polar orthorhombic hafnium oxide (space group Pca2<sub>1</sub>, orthorhombic), uniaxial [100] strain of +0.5% by PBE => maximum first-shell bond length around hafnium 2.280 Å, average Poisson strain -0.106 %
hafnium titanate (space group Pc, monoclinic), (001) biaxial strain, ε = -1.6% by PBEsol => maximum first-shell bond length around hafnium 2.256 Å, out-of-plane strain normal to (001) 1.555 %
HfTi<sub>3</sub>O<sub>8</sub> (space group Cm, monoclinic), (010) biaxial strain, ε = +1.2% by PBEsol => maximum first-shell bond length around hafnium 2.229 Å, out-of-plane strain normal to (010) -0.942 %
HZO (space group Pc, monoclinic), uniaxial [001] strain of +0.75% by PBEsol => maximum first-shell bond length around hafnium 2.232 Å, average Poisson strain -0.159 %